{"compound": "(Zn, Ti)-codoped w-AlN with Zn on 16.7% and Ti on 16.7% of cation sites", "system": "(0001) film, equibiaxial strain +2%, one SQS realization, cell contents Al32Zn8Ti8N48", "method": "LDA", "remark": "not checked against measurements", "static dielectric tensor component ε11 = ε22 at constant strain (3 ∥ c)": 10.73, "low-frequency dielectric constant for E ∥ c, clamped cell": 14.35}
{"compound": "gas-phase reaction Bi(iBu)Cl2 → BiCl2 + iBu", "method": "PBE0-D3(BJ)", "remark": "not checked against measurements", "bond dissociation enthalpy at 298 K [kJ/mol]": 200.4, "reaction entropy change at 298 K, 1 bar [J/(mol K)]": 186}
{"compound": "non-crystalline In-Ga oxide of metal composition In:Ga = 1:5", "system": "O atom (bonded to 3 Ga; 3.69 Å from the defect) at interstitial H (charge +1; as a hydroxyl; nearest metals Ga at 2.3 Å, Ga at 2.4 Å, Ga at 2.5 Å, Ga at 2.8 Å and Ga at 3.4 Å)", "method": "r2SCAN", "remark": "not checked against measurements; a learned potential made the glass; includes a lasting rearrangement of the glass; without the cell's charged background, about 0.2 eV higher per unit of positive charge; with the core hole its sign may differ", "initial-state O 1s binding energy relative to the average for oxygen in the defect-free film [eV]": 0.85, "initial-state O 1s core-level binding energy shift relative to the same atom in the defect-free structure [eV]": 0.18}
{"compound": "amorphous phase of In-Ga-Zn-O with 3:1:1 cation stoichiometry", "system": "In atom (bonded to 5 O; to 6 O without the defect; 3.14 Å from the defect) at an O vacancy (charge +2; the missing O was bonded to 2 In and 2 Zn; nearest metals Zn at 2.2 Å, Zn at 2.7 Å, In at 2.9 Å, Ga at 3.1 Å and Ga at 3.1 Å)", "method": "r2SCAN", "remark": "such values missed their lab check, which had only other elements; a learned potential made the glass", "QCC C_Q for In-115 [MHz]": 238, "EFG tensor asymmetry": 0.20}
{"compound": "thermal ALD process for MoSi2 with Mo(C6H6)2 as the first precursor and Si2H6 as the second reactant on Si-terminated tetragonal MoSi2(112)", "system": "doses: 10 Pa for 2 s then 100 Pa for 10 s, with 5 s purges", "method": "a mean-field microkinetic model on RPBE//rev-vdW-DF2 (worse than guessing on published processes)", "remark": "this model missed its lab check; the model has no sink for the precursor's carbon, so any that stays limits growth; saturation is unsure, as dense layers rebuild the surface; no growth of MoSi2; that may be false, as this functional puts deposition too far uphill", "net growth per cycle of molybdenum at a deposition temperature of 400 °C [atoms/nm²]": 0.00, "net growth per cycle of silicon at a deposition temperature of 400 °C [atoms/nm²]": 0.00}
{"compound": "alpha-Ga2O3", "space_group": "R-3c", "system": "Ti on Ga's site", "method": "r²SCAN with HSE06 band edges", "remark": "a further charge may be stable; this method missed its lab check", "highest stable charge q [e]": 1, "minimum stable charge state [e]": 0.00}
{"compound": "an isolated pair of neutral Be and Bi atoms", "system": "lowest electronic state found, head-on collision, by centre-of-mass energy", "method": "scalar-relativistic MP2", "remark": "not checked against measurements; lacks spin-orbit coupling, which matters here", "r_min at 1 eV [Å]": 1.859, "r_min at 3 eV [Å]": 1.684, "r_min at 10 eV [Å]": 1.438, "r_min at 30 eV [Å]": 1.151, "r_min at 100 eV [Å]": 0.858}
{"compound": "4H-SiC", "space_group": "P63mc", "system": "As on Si's site next to a vacancy of C, 4H polytype, charge 0, spin 1/2, on the hexagonal site of Si and the quasi-cubic site of C, about Cs symmetry, nucleus: Si with 4 C at 1.88 to 1.89 Å, 3.05 Å from the atom with the most spin", "method": "PBEsol on HSE06 geometries", "integrated spin magnetization in the atom's Voronoi volume [electrons]": 0.018}
{"compound": "low-density a-InGaZnO4 (ρ = 4.75 g/cm³)", "system": "O atom (bonded to 1 In, 1 Ga and 1 Zn; 3.80 Å from the defect) at interstitial H (charge +1; as a hydroxyl; nearest metals Zn at 2.4 Å, Zn at 2.4 Å, Ga at 2.7 Å, In at 2.9 Å and Zn at 3.4 Å)", "method": "r2SCAN", "remark": "not checked against measurements; a learned potential made the glass; without the cell's charged background, about 0.2 eV higher per unit of positive charge; with the core hole its sign may differ", "initial-state O 1s binding energy relative to the average for oxygen in the defect-free film [eV]": -0.02, "initial-state O 1s core-level binding energy shift relative to the same atom in the defect-free structure [eV]": 0.08}
{"compound": "the reaction Cu(P(CH3)3)(acac)* → Cu(acac)* + P(CH3)3* on Cu(111)", "system": "acac: acetylacetonate", "method": "RPBE//rev-vdW-DF2", "remark": "the reactant is unbound in this method, so this means little", "forward barrier Ea,fwd, referenced to the adsorbed reactant [eV]": 0.61}
{"compound": "Cl2(ads) on clean Ir(111)", "system": "coverage 0.98 per nm², reacted: split into 2 × Cl (on Ir), 1 Cl-Cl bond opened", "method": "rev-vdW-DF2", "shortest Cl_ads–Ir_surf bond distance [Å]": 2.48}
{"compound": "solution-phase oxidation by HO2⁻ of the Ge–Si linkage in GeH(SiH3)(OH)–SiH3 (a cluster mimicking SiGe, with water as solvent)", "system": "extra explicit H2O: 3, etchant: 1 mol/L, reaction type: multistep oxidation", "method": "ωB97M-V/C-PCM//B3LYP-D4", "remark": "this method missed its lab check", "G(reactant complex) − G(separated reactants) at 25 °C [kJ/mol]": 24.3, "relative Gibbs energy of the intermediate (bond unbroken, 25 °C, separated reactants = 0) [kJ/mol]": -4.6, "Gibbs energy of the second transition state relative to the separated reactants (Ge-O forms, Ge-Si breaks and O-O breaks, 25 °C) [kJ/mol]": 22.3, "Gibbs energy ΔG of the post-reactive complex relative to the reactants at infinite separation (25 °C) [kJ/mol]": -456.9}